{"formula": "isolated Ir adatom on Al(111) under 1.5% biaxial tensile strain", "xc": "transition-state theory on RPBE", "remark": "not checked against measurements; the adatom is metastable, as it's lower once it enters or rearranges the surface; it's partly embedded in the top layer; the prefactor is assumed, and may be tenfold off", "adatom hop rate per path along the easy diffusion direction at 25 °C [s⁻¹]": 7.2e+07, "adatom hop rate per path along the easy diffusion direction at 100 °C [s⁻¹]": 8.9e+08, "adatom hop rate per path along the easy diffusion direction at 250 °C [s⁻¹]": 1.7e+10, "adatom hop rate per path along the easy diffusion direction at 400 °C [s⁻¹]": 9.1e+10}
{"formula": "amorphous In-Zn oxide (In:Zn = 5:1)", "case": "In atom (bonded to 6 O at 2.16 to 2.24 Å), defect-free, quenched sample 7", "xc": "r²SCAN with semicore states", "remark": "such values missed their lab check, which had only other elements; a learned potential made the glass", "¹¹⁵In C_Q [MHz]": -152}
{"formula": "adsorbed HCOO on Mo(321) with preadsorbed (CH3)3CN at 3.0 per nm²", "case": "surface cell area 1.67 nm²", "xc": "RPBE//rev-vdW-DF2", "remark": "the same calculation in rev-vdW-DF2 missed its lab check on clean surfaces; the layer rearranges into a higher form than its reference, and a lower one may exist; the layer has a lower arrangement that the search missed; the search may have missed a lower arrangement of the layer", "formation energy relative to H2O(g), CH4(g) and H2(g) [eV]": 1.04}
{"formula": "α-quartz SiO2(10-10) with 7.6 vicinal silanols per nm²", "case": "ordered monolayer of the aminosilane C12H29NSi (O-H* + R-SiMe2(NMe2) → O-SiMe2R* + HNMe2, R = octyl), areal density 2.55 nm⁻², 2-molecule supercell", "xc": "optB88-vdW on rev-vdW-DF2 geometries", "remark": "this kind of calculation missed its lab check; such changes were mostly too negative", "ΔWF upon coating (vacuum-level offset, band bending not included) [eV]": -1.10}
{"formula": "amorphous 3:2:1 indium-gallium-zinc oxide", "case": "O atom (bonded to 3 In and 1 Ga; 3.72 Å from the defect) at interstitial H (charge -1; as H on metal; nearest metals In at 1.8 Å, In at 2.2 Å, Zn at 2.8 Å, In at 3.2 Å and Ga at 3.4 Å)", "xc": "LAK on r²SCAN geometries", "remark": "such values missed their lab check; a learned potential made the glass; usually not the lowest form at this charge", "oxygen-17 quadrupolar coupling C_Q [MHz]": 3.02}
{"formula": "Ge(100)-(2×1), with one SH and one H on each dimer, and every SH on the same side of the row", "case": "etch step (*Ge)2(*GeH)Ge(SH) + H2O(g) + H2O(g) → (*Ge)2(*GeH)Ge(OH) + H2O(g) + H2S(g) (H2O replacing SH, with a second H2O as the proton's relay), at a site where one Ge atom starts bonded to S at 2.26, Ge at 2.45, Ge at 2.46, Ge at 2.50 Å, 1.28 nm² cell", "xc": "rev-vdW-DF2//r²SCAN+rVV10", "remark": "not checked against measurements", "pre-reaction coadsorption energy of both molecules, negative when bound [eV]": -0.93, "reaction energy from the separated reactants to the separated products [eV]": 0.48, "ΔE (separated reactants → separated products, best site) [eV]": 0.42, "energy change from the separated reactants to the products as adsorbed, desorption not included [eV]": 0.24, "energy required to desorb both product molecules into the gas phase [eV]": 0.24}
{"formula": "SiBr2I2* → SiBrI2* + Br* on the Si-terminated Mo5Si3(110) surface", "xc": "optB88-vdW//rev-vdW-DF2", "remark": "the same calculation in rev-vdW-DF2 missed its lab check; a much lower path may exist; DFT didn't follow the whole path", "Ea from the adsorbed reactant [eV]": 1.57, "TS energy vs. gas-phase reactant [eV]": -0.87}
{"formula": "diffusive transport of cobalt in the bulk of iridium", "xc": "RPBE", "remark": "the same calculation in r2SCAN missed its lab check", "activation energy of diffusion, Ea, with any defect formation energy included [eV]": 3.81}
{"formula": "clean ZrN(100) surface", "case": "ordered monolayer of the carboxylic acid C19H38O2 (R-COOH → RCOO* + ½ H2, R = octadecyl), areal density 3.18 nm⁻², 1-molecule supercell", "xc": "optB88-vdW on rev-vdW-DF2 geometries", "remark": "this kind of calculation missed its lab check; such changes were mostly too negative; noisy by about 0.05 eV", "Φ_coated − Φ_uncoated [eV]": 0.22}
{"formula": "bare W(110) surface", "case": "ordered monolayer of the carboxylic acid C11H5F17O2 (R-COOH → RCOO* + ½ H2, R = 1H,1H,2H,2H-perfluorodecyl), areal density 2.83 nm⁻², 1-molecule supercell", "xc": "r²SCAN+rVV10 on rev-vdW-DF2 geometries", "remark": "this kind of calculation missed its lab check; such changes were mostly too negative; a carboxylate has bent over, and binds through its carbon too", "Φ_coated − Φ_uncoated [eV]": 0.44}
{"formula": "initially bare Cu(110), then modified (added Cl: 8.4 per nm²)", "case": "recoil ejection of Cu from the surface, kick along the outward normal to the Cu atom, which has 7 Cu-Cu and 2 Cu-Cl bonds to the surface and lies 1.82 Å below the highest atom, 0.72 nm² cell at 0 K", "xc": "r²SCAN molecular dynamics", "remark": "this method missed its lab check on differences between elements' cohesive energies; it passes close to another atom; from the kinematics of one elastic head-on hit from behind, so not a sputtering threshold", "He ion energy required to give the threshold recoil in a head-on elastic collision [eV]": 26.8, "Ne ion energy required to give the threshold recoil in a head-on elastic collision [eV]": 8.18, "Ar ion energy required to give the threshold recoil in a head-on elastic collision [eV]": 6.31, "Kr ion energy required to give the threshold recoil in a head-on elastic collision [eV]": 6.10, "Xe ion energy required to give the threshold recoil in a head-on elastic collision [eV]": 6.81, "incident e⁻ energy at the onset of ejection by direct momentum transfer [keV]": 151}
{"formula": "ZnInGaO4", "sg": "R3m", "case": "Co on In's site, ordered model, charge +1, 1 unpaired electron, no free-carrier scattering, 1e20 defects/cm³, 300 K, relaxation-time approximation", "xc": "PBEsol (partly with r²SCAN force constants) + T-matrix and Boltzmann transport", "remark": "the same calculation in r2SCAN missed its lab check on dopants that give free carriers; the defect's scattering is probably a little low; leaves out scattering by the defect's spin or reorientation; the change in the bonds probably reaches beyond the atoms calculated; the real, disordered material conducts heat much less well; sensitive to a small gap between the defect's levels", "phonon frequency at 50% cumulative lattice thermal conductivity [THz]": 1.6, "phonon MFP at 50% thermal conductivity accumulation [nm]": 200}